InS (space group Pnnm) | an estimate of the branch point (r²SCAN) | height of the branch point above the valence-band top: 0.82 eV
orthorhombic ZnGeN2 (space group Pna21) | an estimate of the branch point (r²SCAN) | height of the branch point above the valence-band top: 1.92 eV
BaB2S4 (space group Cc) | an estimate of the branch point (r²SCAN+rVV10) | height of the branch point above the valence-band top: 1.44 eV
Cd5SeS4 (space group R3m) | an estimate of the branch point (r²SCAN) | height of the branch point above the valence-band top: 1.21 eV
SrGeSe2 (space group Pnma) | an estimate of the branch point (r²SCAN+rVV10) | height of the branch point above the valence-band top: 0.06 eV
calcite-type GaBO3 | an estimate of the branch point (r²SCAN) | height of the branch point above the valence-band top: 3.49 eV
Cd2AsBr (space group I-42d) | an estimate of the branch point (r²SCAN+rVV10) | height of the branch point above the valence-band top: 0.94 eV